DFT results

Compound & Space group & Case & Theory & Remark & Result \\
\hline
SnNiNa2O4 & C2/m & - & r2SCAN+U & the magnetic order is undecided & net magnetization 0.17 μB per atom \\
CdTiO3 & R3c & - & DFT-r2SCAN & - & net magnetization 0.00 μB per atom \\
HgCa2As2 & Cmc21 & - & DFT-r2SCAN & - & formation energy per atom -1.02 eV/atom \\
BiNa3Se3 & P213 & - & r2SCAN+rVV10 & - & incompressibility 25 GPa \\
ZnMgO2 & P-4m2 & temperature: 300, grain: 20 & Boltzmann equation in PET-MAD, on a structure that the potential relaxed and DFT didn't & - & off-diagonal fraction κOD/κL at room temperature (phonon Boltzmann transport, MLFF) 0.34 %; proportion of heat-carrying phonon scattering due to 4-phonon interactions at room temperature (Peierls-Boltzmann equation, machine-learning force field) 5.9 %; Λ50 at room temperature (phonon BTE, MLIP) 73.1 nm; a-axis lattice thermal conductivity at room temperature (BTE, machine-learned potential) 43.64 W m-1 K-1; κL along b at room temperature (BTE, MLIP) 43.64 W m-1 K-1; κL along c at room temperature (MLIP-BTE) 31.29 W m-1 K-1 \\
Ga3TlO6 & Cm & - & DFT-HSE06 & - & formation energy per atom -1.56 eV/atom \\
PrVO4 & I41/a & - & r2SCAN+U & - & formation energy per atom -3.15 eV/atom \\
PbSb2Te4 & R-3m & - & HSE06+D3 & - & net magnetization 0.00 μB per atom \\